First-principles data

compound & space group & case & functional & result \\
\hline
Ge2SeTe & Cm & +2% biaxial strain in the (010) plane, other dimensions held & DFT (PBEsol) & computed minimum direct energy gap 0.494 eV \\
rhombohedral LiAuCl$_2$ & R$\bar{3}$m, rhombohedral & - & r2SCAN+D3(BJ) & mean atomic volume 18.7 Å³ per atom \\
orthorhombic ordered KCl$_{0.75}$Br$_{0.25}$ & Pmmm, orthorhombic & - & DFT (PBE) & mean atomic volume 29.6 Å³ per atom \\
monoclinic ordered NiGe$_{0.125}$Si$_{0.875}$ & Pm, monoclinic & biaxial ε$_∥$ = +1%, (100) plane & MACE-MPA-0 (machine-learned potential) & ΔE vs. the undeformed cell 1.776 meV per atom; direction-averaged in-plane stress σ$_{ip}$ (positive for tension) 2.279 GPa \\